r2SCAN+rVV10 + transition-state theory with a kT/h prefactor run on normal Si-O bond in the near-interface region of the SiO2/Si(001) stack, 0.7 Å into the amorphous SiO2 from interface 1, total charge 0, reaction: Si-O + NH3 → Si-NH2 + H-O (remark: one path at one site in one model; the bonds that change differ from those named; more than one step, with one saddle converged; not checked against measurements) finished: log10 of the zero-point-corrected forward rate per second (at 125 °C) = -16.0, log10 of the zero-point-corrected forward rate per second (at 400 °C) = -3.9, log10 of the zero-point-corrected reverse rate per second (at 125 °C) = 4.5, log10 of the zero-point-corrected reverse rate per second (at 400 °C) = 8.1
LC-ωPBE + transition-state theory with a kT/h prefactor run on an O vacancy near the interface of SiO2 on the polar faces of 4H-SiC, 5.6 Å into the amorphous SiO2 from interface 2, the C face, (000-1), of 4H-SiC against SiO2, total charge 0, reaction: Si-Si + a free H atom → Si• + H-Si, or a bridge of H (remark: one path at one site in one model; not checked against measurements) finished: log10 of the zero-point-corrected forward rate per second (at 125 °C) = 10.6, log10 of the zero-point-corrected forward rate per second (at 400 °C) = 11.8, log10 of the zero-point-corrected reverse rate per second (at 125 °C) = -0.8, log10 of the zero-point-corrected reverse rate per second (at 400 °C) = 5.0
r2SCAN+rVV10 + transition-state theory with a kT/h prefactor run on regular Si–O bond near the interface between amorphous SiO2 and amorphous HfO2 on top of it, 1.3 Å into the amorphous SiO2 from interface 1, total charge 0, reaction: among the atoms of Si-O + NH3, a step that breaks Hf-O, Hf-O, Si-O, Si-N and N-H and forms Si-N and O-H (remark: one path at one site in one model; a more direct path may be much lower; may include a change elsewhere in the stack; not checked against measurements) finished: log10 of the zero-point-corrected forward rate per second (at 125 °C) = -4.5, log10 of the zero-point-corrected forward rate per second (at 400 °C) = 2.8, log10 of the zero-point-corrected reverse rate per second (at 125 °C) = 1.3, log10 of the zero-point-corrected reverse rate per second (at 400 °C) = 6.3
HSE06 + transition-state theory with a kT/h prefactor run on Ge dangling bond back-bonded to three Ge atoms near the GeO2/Ge(001) interface, 1.5 Å into the Ge from interface 2, total charge 0, reaction: Ge-H + H2O → Ge-OH + H2 (remark: one path at one site in one model; not checked against measurements) finished: log10 of the zero-point-corrected forward rate per second (at 125 °C) = -9.3, log10 of the zero-point-corrected forward rate per second (at 400 °C) = 0.0